Simulation summary

We ran PET-OMat-S (machine-learned potential) on a neutral vacant Sc site (VSc) (8-fold site) in Sc3Pt2Au in P4/mmm (supercell size: 24 atoms, reference: pure elements) and found that its formation energy is 2.7 eV. We ran DFT-PBEsol on a neutral vacant Ti site (VTi) (next to 2 Ag, 7 Al, 3 Cu and 4 Ti) in Ti4AgCu3Al4 in Amm2 (supercell size: 36 atoms, reference: pure elements) and found that its formation energy is 2.6 eV. When neutral antisite Au on the Ga sublattice (AuGa) (5-fold site) in Sr2ScAu4Ga3 in P-4m2 (supercell size: 30 atoms, reference: pure elements) is calculated with GAM (remark: doubtful: it includes the strain energy of another functional's geometry), the formation energy is 0.6 eV. When a neutral Se interstitial (Se(i)) in PbCd5Se6 in R3 (supercell size: 24 atoms, reference: pure elements) is calculated with DFT-HSE06, the formation energy is 1.1 eV. We ran r2SCAN+SOC on the neutral N interstitial (N(i)) in CaScGa in P4/nmm (supercell size: 24 atoms, reference: pure elements) (remark: doubtful: it includes the strain energy of another functional's geometry) and found that its formation energy is -1.8 eV. We ran PET-MAD-S 1.6 (machine-learned potential) on a neutral vacant Au site (VAu) in SrAuZnSi2 in I-4m2 (supercell size: 25 atoms, reference: pure elements) and found that its formation energy is 1.3 eV. When a neutral vacant La site (VLa) in LaSc2Ga2 in I4/mmm (supercell size: 25 atoms, reference: pure elements) is calculated with MACE-MPA-0 (machine-learned potential), the formation energy is 3.5 eV. We ran DFT-r2SCAN on a neutral vacant Mg site (VMg) in MgCd2ZnSe4 in P-42m (supercell size: 32 atoms, reference: pure elements) and found that its formation energy is 5.2 eV. When a neutral vacant Ag site (VAg) (4-fold site) in Sr2Ag3Zn4Sn in P-4m2 (supercell size: 30 atoms, reference: pure elements) is calculated with PET-OMAD-S (machine-learned potential), the formation energy is 0.7 eV. When a neutral H interstitial in ScGaAlN3 in Cmc21 (24-atom cell, from the pure elements) is calculated with TPSS (remark: doubtful: it includes the strain energy of another functional's geometry), the formation energy is 1.9 eV. We ran PET-OMat-S (machine-learned potential) on neutral antisite Ni on the Mn sublattice (NiMn) in Mn2Fe5Ni3 in P2/m (supercell size: 40 atoms, reference: pure elements) and found that its formation energy is -0.2 eV. We ran r2SCAN+rVV10 on a neutral Rh vacancy in CdRhF6 in R-3 (32-atom cell, from the pure elements) and found that its formation energy is 11.5 eV. We ran DFT-PBEsol on a neutral O vacancy in FeCuO3 in R-3 (40-atom cell, from the pure elements) (remark: not the ground state) and found that its formation energy is 2.4 eV. When neutral antisite Sb on the In sublattice (SbIn) (site 3 of 8) in In8P6AsSb in Pm (supercell size: 32 atoms, reference: pure elements) is calculated with MACE-MPA-0+D3(BJ) (machine-learned potential), the formation energy is 1.1 eV. We ran WC on a neutral vacant Bi site (VBi) (next to 5 O) in AgBi2O3F in P21/m (supercell size: 28 atoms, reference: pure elements) (remark: doubtful: it includes the strain energy of another functional's geometry) and found that its formation energy is 6.2 eV. We ran OFR2 on the neutral H interstitial (H(i)) in Mg3Pd12Ag in P4/mmm (supercell size: 32 atoms, reference: pure elements) (remark: doubtful: it includes the strain energy of another functional's geometry) and found that its formation energy is -0.4 eV. When a neutral Ga interstitial (Ga(i)) in Mg2HfGa5 in P-1 (supercell size: 32 atoms, reference: pure elements) is calculated with DFT-r2SCAN (remark: doubtful), the formation energy is 1.2 eV. When a neutral W vacancy (next to 3 S and 3 Se) in NbW3S6Se2 in Imm2 (24-atom cell, from the pure elements) is calculated with DFT-r2SCAN (remark: doubtful: it includes the strain energy of another functional's geometry), the formation energy is 5.1 eV. We ran DFT-HSE06 on a neutral Se interstitial (Se(i)) in Sc4CSe3 in Cmmm (supercell size: 32 atoms, reference: pure elements) (remark: doubtful: it includes the strain energy of another functional's geometry) and found that its formation energy is 1.9 eV. We ran DFT-r2SCAN on neutral antisite Sr on the Ca sublattice (SrCa) (site 2 of 2) in SrCa2YSe4 in P2/m (supercell size: 32 atoms, reference: pure elements) and found that its formation energy is 0.1 eV. We ran DFT-HSE06 on a neutral vacant Sc site (VSc) in MgScZn3 in P21/m (supercell size: 40 atoms, reference: pure elements) (remark: doubtful: it includes the strain energy of another functional's geometry) and found that its formation energy is 2.6 eV. We ran DFT-PBEsol on a neutral vacant In site (VIn) (12-fold site) in Ca3In4Ge2 in P31m (supercell size: 27 atoms, reference: pure elements) and found that its formation energy is 0.5 eV. When a neutral vacant In site (VIn) in ordered Zr3In0.5Al0.5 in Pm-3 (supercell size: 32 atoms, reference: pure elements) is calculated with PBEsol+D3(BJ), the formation energy is 4.0 eV. We ran PET-OMat-S (machine-learned potential) on a neutral vacant S site (VS) (site 4 of 5) in ordered Mg0.4Cd0.6S in R3m (supercell size: 30 atoms, reference: pure elements) and found that its formation energy is 2.9 eV. We ran r2SCAN+D3(BJ)+SOC on a neutral vacant Si site (VSi) (next to 6 Au and 3 Y) in YAuSi in P31m (supercell size: 27 atoms, reference: pure elements) (remark: doubtful: it includes the strain energy of another functional's geometry) and found that its formation energy is 0.9 eV. When a neutral vacant La site (VLa) (3-fold site) in La5Ir2Sb in Fmmm (supercell size: 32 atoms, reference: pure elements) is calculated with DFT-r2SCAN, the formation energy is 1.7 eV. We ran DFT-r2SCAN on the neutral O interstitial (O(i)) in Rh3CoAl4 in P4/mmm (supercell size: 32 atoms, reference: pure elements) and found that its formation energy is 0.8 eV. When neutral antisite Sn on the Ag sublattice (SnAg) (site 2 of 2) in Ag2SnSb in P21/m (supercell size: 32 atoms, reference: pure elements) is calculated with r2SCAN+SOC (remark: doubtful: it includes the strain energy of another functional's geometry), the formation energy is 0.3 eV. We ran PET-OMAD-S (machine-learned potential) on the neutral C interstitial (C(i)) in Sr6IrRh in Amm2 (supercell size: 24 atoms, reference: pure elements) and found that its formation energy is 0.9 eV. When a neutral vacant Li site (VLi) (next to 4 Li and 4 Pd) in Li2PdSb in F-43m (supercell size: 32 atoms, reference: pure elements) is calculated with mBEEF (remark: doubtful: it includes the strain energy of another functional's geometry), the formation energy is 1.6 eV. When a neutral Si-on-Ir antisite in SrIrSi in P4/nmm (24-atom cell, from the pure elements) is calculated with DFT-HSE06 (remark: doubtful: it includes the strain energy of another functional's geometry), the formation energy is 3.0 eV. We ran DFT-PBEsol on a neutral Pt interstitial (Pt(i)) in La2Pt3NiAl4 in P-4m2 (supercell size: 30 atoms, reference: pure elements) and found that its formation energy is -0.8 eV.